| Compound | Space group | System | Functional | Result |
|---|---|---|---|---|
| TiCu3Al2 | P63/mmc | Si substituting for Al, 1 in 12 | r2SCAN meta-GGA | a-axis lattice constant 4.097 Å; c-axis lattice parameter 11.08 Å; doped-site bond distance d<sub>avg</sub>, averaged over the 7 nearest neighbours 2.491 Å; ΔV/V (per-atom volumes) -0.518 % |
| BaPbHf<sub>2</sub>O<sub>6</sub> | Amm2 | Cu<sub>Pb</sub>, 1 out of 4 | HSE06 hybrid DFT | a-axis lattice constant 8.201 Å; unit cell dimension b 5.818 Å; c-axis lattice parameter 5.919 Å; mean dopant–nearest-neighbour distance 2.063 Å; ΔV/V (per-atom volumes) -2.381 % |
| Ba<sub>3</sub>ScSn<sub>2</sub>O<sub>9</sub> | P-3m1 | F<sub>O</sub> (next to 2 Sn), 1 out of 18 | r2SCAN meta-GGA | a-axis lattice constant 5.867 Å; c-axis lattice parameter 7.201 Å; doped-site bond distance d<sub>avg</sub>, averaged over the 2 nearest neighbours 2.271 Å; ΔV/V (per-atom volumes) 0.344 % |
| Ti6IrBi | Pm-3 | iridium-site copper (CuIr), site fraction 1/4 | r2SCAN meta-GGA | a-axis lattice constant 5.137 Å; doped-site bond distance d<sub>avg</sub>, averaged over the 12 nearest neighbours 2.882 Å; ΔV/V (per-atom volumes) 0.200 % |
| Cd5Hg3Te8 | Fmm2 | Ga substituting for Hg (site 1 of 2), 1 in 6 | r2SCAN meta-GGA | a-axis lattice constant 9.356 Å; unit cell dimension b 18.55 Å; c-axis lattice parameter 13.02 Å; doped-site bond distance d<sub>avg</sub>, averaged over the 4 nearest neighbours 2.723 Å; ΔV/V (per-atom volumes) -0.237 % |
| SnGe<sub>8</sub>C | Cm | In<sub>Ge</sub> (site 4 of 8), 1 out of 24 | r2SCAN meta-GGA | a-axis lattice constant 6.813 Å; unit cell dimension b 3.934 Å; c-axis lattice parameter 16.62 Å; doped-site bond distance d<sub>avg</sub>, averaged over the 4 nearest neighbours 2.656 Å; ΔV/V (per-atom volumes) 1.036 % |
| In<sub>4</sub>Al<sub>3</sub>As<sub>7</sub> | Imm2 | Ge<sub>As</sub> (next to 3 Al and 1 In), 1 out of 14 | r2SCAN meta-GGA | a-axis lattice constant 4.174 Å; unit cell dimension b 29.49 Å; c-axis lattice parameter 5.912 Å; doped-site bond distance d<sub>avg</sub>, averaged over the 4 nearest neighbours 2.507 Å; ΔV/V (per-atom volumes) 0.249 % |
| rock salt HfC | - | Sb<sub>Hf</sub>, 1 out of 16 | r2SCAN meta-GGA | a-axis lattice constant 4.639 Å; doped-site bond distance d<sub>avg</sub>, averaged over the 6 nearest neighbours 2.325 Å; ΔV/V (per-atom volumes) 0.315 % |
| Sn<sub>2</sub>Sb<sub>2</sub>Se<sub>5</sub> | P-3m1 | Ge<sub>Sb</sub>, 1 out of 8 | r²SCAN+rVV10 | a-axis lattice constant 4.092 Å; c-axis lattice parameter 16.48 Å; doped-site bond distance d<sub>avg</sub>, averaged over the 6 nearest neighbours 2.876 Å; ΔV/V (per-atom volumes) -1.801 % |
| Cs3Na3As2 | R-3m | Pb substituting for Na, 1 in 12 | r2SCAN meta-GGA | a-axis lattice constant 6.728 Å; c-axis lattice parameter 24.88 Å; ΔV/V (per-atom volumes) -0.346 % |
| Ti<sub>3</sub>ZnCN | P-3m1 | - | r2SCAN meta-GGA | a-axis lattice constant 3.049 Å; c-axis lattice parameter 18.20 Å |
| YRuCu | C2/m | Ca<sub>Y</sub>, 1 out of 12 | r2SCAN meta-GGA | a-axis lattice constant 9.302 Å; unit cell dimension b 5.126 Å; c-axis lattice parameter 5.110 Å; doped-site bond distance d<sub>avg</sub>, averaged over the 16 nearest neighbours 3.118 Å; ΔV/V (per-atom volumes) 0.032 % |